DFT results

| Compound | Space group | Case | Theory | Remark | Result |
|---|---|---|---|---|---|
| isolated neutral Cu–Ta diatomic system | - | lowest potential curve found, separated-atom asymptote set to zero | scalar-relativistic PBE0 | not checked against measurements | interaction energy (0.35 Å apart) 7512.6 eV; interaction energy (0.4 Å apart) 5051.1 eV; interaction energy (0.45 Å apart) 3518.9 eV; interaction energy (0.5 Å apart) 2519.6 eV; interaction energy (0.6 Å apart) 1346.3 eV; interaction energy (0.7 Å apart) 727.7 eV |
| gold | Fm-3m, No. 225 | cleavage along the (100) plane, interlayer spacing 2.06 Å at the cleavage plane | DFT-r2SCAN | not checked against measurements | relaxed work of separation (both faces together, in the 1×1 cell) 2.10 J/m²; rigid work of separation (both faces together, unrelaxed) 2.11 J/m²; peak traction (in rigid separation) 14.7 GPa; opening at the peak traction 0.53 Å; rigid work of separation per broken bond 0.28 eV |
| a free-standing (001) film of 6 cation layers cut from monoclinic (P21/c) HfO2 | - | at -1.5% biaxial strain, bare | LDA on r2SCAN+rVV10 geometries | not checked against measurements | surface energy (mean of both faces, relative to the equally strained crystal) 1.94 J/m²; energy relative to the bulk monoclinic (P21/c) phase without strain 519.6 meV per cation; energy of the equally strained crystal that it was cut from relative to the bulk monoclinic (P21/c) phase without strain 2.8 meV per cation; magnitude of the difference between its faces' vacuum levels 0.00 eV |
| missing O atom at the (100) 180° domain wall of ferroelectric orthorhombic ZrO2 (space group Pca2₁) | - | wall without tetragonal-mode reversal or polar-layer shift, one q = +2 defect per 51 Å² of wall, located at (0.25, 0.75, 0.25) in the non-polar parent cell, 3-fold O site | r2SCAN+rVV10 | not checked against measurements; the defect changes its form as the wall passes; a layer can be half reversed, so the wall's places are only nominal; the wall slides freely from some places; the fixed cell favours places midway through a step; uncorrected for its images' field, which can attract the wall | binding energy to the wall (positive if they attract) 0.603 eV |
| vapor-phase conversion of Ru(CO)4 into Ru(C2H5)I(CO)4 via CH3CH2I oxidative addition | - | - | PBE0-D3(BJ)//ωB97X-D3(BJ) | the same calculation in ωB97M-V missed its lab check on activation energies; backside and radical paths weren't searched | activation enthalpy at 298 K (from separated reactants, singlet path) 47.6 kJ/mol |
| indium nitride | P63mc, No. 186 | Sc_In at the (0001) I1 stacking fault, defect charge of 0 | HSE06 on r2SCAN geometries | not checked against measurements | segregation energy (on the site nearest the fault plane, negative if bound) 0.018 eV; segregation energy (on the lowest site near the fault, negative if bound) 0.001 eV |
| alpha-Al2O3 | R-3c | Mg on Al's site next to interstitial H, charge 0, C1 symmetry, local vibrational mode: the 2nd highest of 3, a bend or wag of H across its bond to O | PBEsol at r2SCAN's lattice | - | harmonic wavenumber 1364 cm-1 |
| 180° domain wall parallel to (11-20) in Al0.750Yb0.250N (wurtzite, P6_3mc) | - | (11-20) armchair IDB, one 240-site random-alloy cell | r2SCAN+rVV10 | - | mean bond length of Al (inside a domain) 1.920 Å; mean bond length of Yb (inside a domain) 2.173 Å; mean bond length of Al (at the wall) 1.914 Å; mean bond length of Yb (at the wall) 2.191 Å |
| the third transition state in the aqueous cleavage of the Ge-O bond of Ge(OH)3-OSiH3 (a cluster model of SiGe's oxide) by two HF | - | 3 further explicit waters, etchant at 1 mol/L, its parts already together, associative path; at this point: Ge-F forms and H transfer | ωB97M-V/SMD//B3LYP-D4 | - | Ge-O Wiberg bond order (bond to the leaving group) 0.66; intrinsic atomic orbital charge on the central Ge 1.75 e; intrinsic atomic orbital charge on the leaving O -0.99 e; Ge-F Wiberg bond order (forming bond) 0.18 |
| bare Cu(111) | - | H2 adsorbed on a full inhibitor layer of iodoethane (bound by EtI → C2H5* + I*; 2.7 per nm²), 1.48 nm² cell, gas at 10 Pa | transition-state theory on r2SCAN+rVV10 | this method missed its lab check on layers' densities and losses | log10 of the equilibrium fractional coverage by the intact molecule, ignoring reactions (250 °C) -7.1 |
| low-density amorphous InGaZnO4 (4.75 g/cm³) with one O atom replaced by N | - | O site originally coordinated by Ga (1.80 Å) and two Zn (1.91, 2.10 Å), EF at the CBM, referenced to ½N2 and ½O2 | DFT-r2SCAN | a learned potential made the glass; not checked against measurements, and a related check on crystals missed; a single hole may be bound too weakly; one site in one model | formation energy (charge 0) 4.34 eV |
| amorphous indium-zinc oxide (2:1 In:Zn) | - | O atom (bonded to 2 In and 2 Zn; 3.74 Å from the defect) at an O vacancy holding two H (charge 0; as two H on metals; the missing O was bonded to 2 In and 2 Zn; nearest metals In at 2.1 Å, Zn at 2.2 Å, Zn at 2.3 Å, In at 2.3 Å and Zn at 3.3 Å) | DFT-r2SCAN | such values missed their lab check; a learned potential made the glass | quadrupole coupling C_Q of ¹⁷O 2.52 MHz; field-gradient asymmetry η 0.77 |
| (0001) surface of wurtzite CoO bearing 5.7 bridging OH groups per square nanometre, representing cobalt native oxide | - | reaction [C6H5N]H* + MoCl5 → [C6H5N]MoCl4* + HCl at a full inhibitor layer of aniline (bound by aniline + OH* → C6H6N* + H2O; 3.6 per nm²), A = 1.40 nm², P = 10 Pa | transition-state theory on r2SCAN+rVV10 | not checked against measurements; from a constrained structure, not a true saddle; its electronic state is in doubt; the adsorbed precursor is ionized, so this holds only at about one per cell; with estimated vibrations | log10 of the prefactor of the reaction from the adsorbed state in s⁻¹ (400 °C) 12.1; log10 of the rate constant of the reaction from the adsorbed state in s⁻¹ (400 °C) 7.6 |
| wurtzite aluminum nitride | - | Al antisite on the N site, charge +1, spin 3/2, about C3v symmetry, nucleus: N with 4 Al at 1.88 to 1.89 Å, 2.95 Å from the atom with the most spin, mean of 3 alike | r2SCAN on HSE06 geometries | in a test radical the isotropic part was over 25% off the all-electron value | isotropic ¹⁴N hyperfine coupling a 9.92 MHz; axial ¹⁴N hyperfine coupling b (A∥ = a + 2b) 1.58 MHz |
| pristine Ru(0001) | - | reaction HfCp(NMe2)3 → Hf(C5H5)(NMe2)2* + NMe2* (HfCp(NMe2)3 = (cyclopentadienyl)tris(dimethylamido)hafnium) at a full inhibitor layer of butanoic acid (bound by nPrCOOH → C4H7O2* + ½ H2; 6.3 per nm²), A = 1.57 nm², P = 10 Pa | transition-state theory on r2SCAN+rVV10 | not checked against measurements; a surface atom is drawn up, over an unknown barrier; an inhibitor lifts off the surface, over an unknown barrier; from a constrained structure, not a true saddle; includes a rearrangement of the surface; its electronic state is in doubt; the inhibitors move aside, over an unknown barrier; with estimated vibrations | Arrhenius activation energy of the reaction from the adsorbed state (250 °C) 6.45 eV; log10 of the prefactor of the reaction from the adsorbed state in s⁻¹ (250 °C) 8.4; log10 of the rate constant of the reaction from the adsorbed state in s⁻¹ (250 °C) -53.8; log10 of the reaction probability per collision (250 °C) -68.0 |
| amorphous indium-gallium oxide (1:2 In:Ga) | - | Ga atom (bonded to 4 O; to 5 O without the defect; 3.72 Å from the defect) at an O vacancy (charge 0; the missing O was bonded to 2 In and 2 Ga; nearest metals Ga at 1.8 Å, In at 1.8 Å, Ga at 2.2 Å, In at 2.8 Å and Ga at 3.5 Å) | HSE06 on r2SCAN geometries | such values missed their lab check; a learned potential made the glass; includes a lasting rearrangement of the glass | quadrupole coupling C_Q of ⁷¹Ga 17.4 MHz |